{"compound": "amorphous InGaZnO4 of low density (5.24 g/cm³)", "system": "O atom (neighbours Zn at 1.84 Å (which has 4 O), In at 2.09 Å (5 O), In at 2.14 Å (5 O); 2.79 Å from the defect) at an O vacancy (charge +2; the missing O was bonded to 1 Ga and 3 Zn; nearest metals Zn at 1.8 Å, Ga at 2.0 Å, Zn at 2.8 Å, Zn at 2.8 Å and In at 3.5 Å)", "method": "LAK on r2SCAN geometries", "remark": "such values missed their lab check; a learned potential made the glass; includes a lasting rearrangement of the glass", "¹⁷O NMR quadrupolar coupling parameter C_Q [MHz]": -2.63, "asymmetry ηQ of the quadrupole coupling tensor": 0.53}